| formula | symmetry | system | theory | remark | result |
|---|---|---|---|---|---|
| NiPtCo₃Fe₅ | Amm2, No. 38 | +1% biaxial strain in the (001) plane | DFT (PBE) | - | average DOS within approximately ±0.2 eV of the Fermi level 0.934 states/eV per atom; spin polarization around the Fermi energy -54.73 %; maximum local spin moment 2.747 μB |
| AlInPt | F4̄3m, No. 216 | +3.6% biaxial strain in the (001) plane | DFT (PBE) | - | average DOS within approximately ±0.2 eV of the Fermi level 0.404 states/eV per atom; mean Fermi velocity ⟨v_F⟩ 10.33 10⁵ m/s; energy difference ΔE with respect to the unstrained lattice 19.85 meV/atom; mean biaxial stress (tension positive) 4.574 GPa |
| NbTa₂Si₆ | C222, No. 21 | +2% biaxial strain in the (001) plane | r2SCAN meta-GGA | doubtful: the average over energy may be far from the value at the Fermi level itself, and can even change the other way | average DOS within approximately ±0.2 eV of the Fermi level 0.330 states/eV per atom |
| Al₃CuNiPt | P3m1, No. 156 | - | DFT (PBE) | - | average DOS within approximately ±0.2 eV of the Fermi level 0.252 states/eV per atom |
| VLi₂Te₂ | P4̄m2, No. 115 | - | rSCAN | - | average DOS within approximately ±0.2 eV of the Fermi level 0.336 states/eV per atom; spin polarization around the Fermi energy 100 %; maximum local spin moment 2.649 μB |
| Ti₂YLaO₆ | P4/mmm, No. 123 | at 1.5 GPa | DFT (PBEsol) | - | average DOS within approximately ±0.2 eV of the Fermi level 0.390 states/eV per atom |
| Nb₄BCP₂ | P3̄m1, No. 164 | - | DFT (PBEsol) | - | average DOS within approximately ±0.2 eV of the Fermi level 0.264 states/eV per atom |
| AgCoTe₄ | P2/m, No. 10 | -0.75% biaxial strain in the (001) plane | rev-vdW-DF2 | - | average DOS within approximately ±0.2 eV of the Fermi level 0.582 states/eV per atom; energy difference ΔE with respect to the unstrained lattice 0.824 meV/atom; mean biaxial stress (tension positive) -0.683 GPa |
| CsCl-type MoTa | - | - | r2SCAN meta-GGA | - | average DOS within approximately ±0.2 eV of the Fermi level 0.612 states/eV per atom; mean Fermi velocity ⟨v_F⟩ 7.674 10⁵ m/s |
| Li₆CSe | P6̄m2, No. 187 | - | r2SCAN meta-GGA | - | average DOS within approximately ±0.2 eV of the Fermi level 0.081 states/eV per atom |
| titanium trialuminide | Pmm2, No. 25 | - | LAK | - | average DOS within approximately ±0.2 eV of the Fermi level 0.598 states/eV per atom; mean Fermi velocity ⟨v_F⟩ 4.939 10⁵ m/s |
| Na2Ga | I4/mcm | on the lattice of Na2Au | DFT-LDA | doubtful | average DOS within approximately ±0.2 eV of the Fermi level 0.403 states/eV per atom |
| Pt₇Ga | Fm3̄m, No. 225 | - | r2SCAN meta-GGA | - | average DOS within approximately ±0.2 eV of the Fermi level 1.072 states/eV per atom |
| AlPtMo₃Nb₃ | Pmm2, No. 25 | -2% uniaxial strain along [100] | rSCAN | - | average DOS within approximately ±0.2 eV of the Fermi level 1.085 states/eV per atom |
| Ni2Si | I4/mmm | - | DFT (PBEsol) | - | average DOS within approximately ±0.2 eV of the Fermi level 0.412 states/eV per atom; mean Fermi velocity ⟨v_F⟩ 6.457 10⁵ m/s |
| Al₃PtRu₄Ti₂ | R3m, No. 160 | -1.5% uniaxial strain along [0001] | r²SCAN+rVV10 | - | average DOS within approximately ±0.2 eV of the Fermi level 0.321 states/eV per atom; energy difference ΔE with respect to the unstrained lattice 3.104 meV/atom; σ (uniaxial, tension positive) -4.777 GPa |
| Sn₄Pt | Ccce, No. 68 | +0.75% biaxial strain in the (001) plane | DFT (PBEsol) | - | average DOS within approximately ±0.2 eV of the Fermi level 0.373 states/eV per atom; energy difference ΔE with respect to the unstrained lattice 0.857 meV/atom; mean biaxial stress (tension positive) 0.843 GPa |
| GeTa₄C₄Sn | P3m1, No. 156 | +1.12% shear strain between [11-20] and [1-100] | rev-vdW-DF2 | - | average DOS within approximately ±0.2 eV of the Fermi level 0.300 states/eV per atom |
| LaSbN2Cl2 | Pmm2 | on the lattice of LaSbN2Br2 | PBE+D3(BJ) | doubtful: the average over energy may be far from the value at the Fermi level itself, and can even change the other way | average DOS within approximately ±0.2 eV of the Fermi level 0.260 states/eV per atom |
| NiCoRuHf | F4̄3m, No. 216 | - | LDA (VWN) | - | average DOS within approximately ±0.2 eV of the Fermi level 0.876 states/eV per atom; mean Fermi velocity ⟨v_F⟩ 1.789 10⁵ m/s; spin polarization around the Fermi energy -57.16 %; maximum local spin moment 1.742 μB |
| V₈CN | P4/mmm, No. 123 | at 9 GPa | DFT (PBE) | - | average DOS within approximately ±0.2 eV of the Fermi level 1.242 states/eV per atom |
| GeGa₂Te₄ | I4̄m2, No. 119 | - | DFT (PBE) | - | average DOS within approximately ±0.2 eV of the Fermi level 0.541 states/eV per atom |
| Al₂CuAg | P3̄m1, No. 164 | - | DFT (PBE) | - | average DOS within approximately ±0.2 eV of the Fermi level 0.398 states/eV per atom; mean Fermi velocity ⟨v_F⟩ 9.951 10⁵ m/s |
| PdAg | P3m1, No. 156 | +1.2% biaxial strain in the (11-20) plane | AM05 | - | average DOS within approximately ±0.2 eV of the Fermi level 0.710 states/eV per atom; mean Fermi velocity ⟨v_F⟩ 4.447 10⁵ m/s; energy difference ΔE with respect to the unstrained lattice 3.280 meV/atom; mean biaxial stress (tension positive) 2.746 GPa |
| Si₂CGe | Pm, No. 6 | - | PBE+D3 | - | average DOS within approximately ±0.2 eV of the Fermi level 0.068 states/eV per atom |
| In2O3 | P-4m2 | - | DFT-LDA | doubtful | average DOS within approximately ±0.2 eV of the Fermi level 0.133 states/eV per atom |
| Mg2PdAg | P4/mmm | +3.6% biaxial strain in the (110) plane | DFT (PBEsol) | - | average DOS within approximately ±0.2 eV of the Fermi level 0.351 states/eV per atom; mean Fermi velocity ⟨v_F⟩ 9.243 10⁵ m/s; energy difference ΔE with respect to the unstrained lattice 16.94 meV/atom; mean biaxial stress (tension positive) 4.298 GPa |
| YbSi | Cmcm, No. 63 | +3% biaxial strain in the (100) plane, other dimensions held | DFT (PBEsol) | - | average DOS within approximately ±0.2 eV of the Fermi level 1.949 states/eV per atom; mean Fermi velocity ⟨v_F⟩ 1.145 10⁵ m/s |
| SnNiCuPd | F4̄3m, No. 216 | at 7.5 GPa | DFT (PBE) | - | average DOS within approximately ±0.2 eV of the Fermi level 0.490 states/eV per atom; mean Fermi velocity ⟨v_F⟩ 7.159 10⁵ m/s |
| Cd₄RbAs₃ | R3̄m, No. 166 | +2% biaxial strain in the (0001) plane, other dimensions held | DFT-LDA | doubtful | average DOS within approximately ±0.2 eV of the Fermi level 0.046 states/eV per atom |
| TiZrN₂ | P6̄m2, No. 187 | +0.75% biaxial strain in the (0001) plane | DFT (PBEsol) | - | average DOS within approximately ±0.2 eV of the Fermi level 0.265 states/eV per atom; energy difference ΔE with respect to the unstrained lattice 2.018 meV/atom; mean biaxial stress (tension positive) 4.535 GPa |
| CuSe | P4/nmm | -0.8% uniaxial strain along [110] | r²SCAN+rVV10 | - | average DOS within approximately ±0.2 eV of the Fermi level 0.680 states/eV per atom; mean Fermi velocity ⟨v_F⟩ 4.632 10⁵ m/s; energy difference ΔE with respect to the unstrained lattice 0.299 meV/atom; σ (uniaxial, tension positive) -0.470 GPa |